Simulation summary

- Mg2BN2Br [C2/c]: r2SCAN absolute value of the nuclear quadrupole coupling constant of boron 3.93 MHz, highest pure quadrupole resonance frequency of boron 1.97 MHz, principal component of the electric field gradient at the nitrogen site -0.50 ×10²¹ V/m², (V_xx − V_yy)/V_zz at the N site 0.40, absolute value of the nuclear quadrupole coupling constant of nitrogen 0.249 MHz, highest pure quadrupole resonance frequency of nitrogen 0.211 MHz
- MgZr2Mo [P4/mmm]: r2SCAN (remark: metallic, and in good metals electrons carry most of the heat) κ_e (Wiedemann–Franz, 300 K) 18 W/m-K, bulk-to-shear modulus ratio 3.13, compressional wave velocity 4.50 km s⁻¹, shear-wave speed c_s 2.13 km s⁻¹, mean acoustic wave velocity 2.39 km s⁻¹, Debye temperature 260 K, minimum lattice thermal conductivity 0.65 W/m-K
- NaCoF6 [R-3m]: r2SCAN+U average electron effective mass 24.00 m_e
- CrPd6Cu2 [C2/m]: r2SCAN max. atomic-sphere spin moment m_s 3.14 μ_B
- Zr5AgSn3 [P63/mcm]: r2SCAN ΔE_f -0.55 eV atom⁻¹
- KTl2PaS4 [P2/m]: r2SCAN r2SCAN-calculated gap in the absence of spin-orbit effects 0.99 eV
- Zn2VN3 [Cmc21]: r2SCAN n(Zn 3d) per atom summed over filled states 9.9, occupied Zn 3d band center relative to the valence band maximum -5.61 eV, n(V 3d) per atom summed over filled states 3.2, occupied V 3d band center relative to the valence band maximum -3.12 eV, n(N 2p) per atom summed over filled states 4.4, occupied N 2p band center relative to the valence band maximum -2.87 eV
- C18H24Au2Cl2N8P2 [P-1]: r2SCAN+rVV10 ΔE_f -0.08 eV atom⁻¹